Crystal	Symmetry	Case	Method	Remark	Result
In2B3N5	Cm	neutral N vacancy (site 5 of 5), 30-atom cell	PBE0	-	computed largest energy gap near the Fermi level 1.399 eV; computed HOMO-LUMO gap 1.399 eV; total magnetic moment per cell 0.998 Bohr magnetons; max. atomic spin moment m_s 0.308 Bohr magnetons
Ga4Al4AsSb7	P1	neutral As-on-Ga antisite (site 1 of 4), 32-atom cell	HSE06	-	computed largest energy gap near the Fermi level 0.575 eV; computed HOMO-LUMO gap 0.575 eV
Cd5HgS3Se3	Cm, No. 8	-	HSE06	-	computed largest energy gap near the Fermi level 1.421 eV; computed HOMO-LUMO gap 1.421 eV
Tl2PtCl5Br	I4mm	neutral H interstitial, 36-atom cell	DD-r2SCANH	-	computed largest energy gap near the Fermi level 2.780 eV; computed HOMO-LUMO gap 2.780 eV; total magnetic moment per cell 1 Bohr magnetons; max. atomic spin moment m_s 0.547 Bohr magnetons
ordered ZnSe0.25Te0.75	P3m1, No. 156	neutral Te_Se, 32-atom cell	WC	-	computed largest energy gap near the Fermi level 0.755 eV; computed HOMO-LUMO gap 0.755 eV
TiGeO4	Pmc21, No. 26	Cl_O (next to 2 Ge and 1 Ti), 1 in 16	LDA	doubtful: the moment doesn't fit the electron count, so bands are partly filled on this k-mesh	computed largest energy gap near the Fermi level 2.931 eV; computed HOMO-LUMO gap 0.000 eV
rocksaline MgMoN2	-	-	HSE06	-	computed largest energy gap near the Fermi level 1.258 eV; computed HOMO-LUMO gap 1.258 eV
strontium aluminum vanadium oxide SrAlVO5	C2/c, No. 15	neutral vanadium antisite on the Sr site, 32-atom cell	LDA	doubtful	computed largest energy gap near the Fermi level 1.937 eV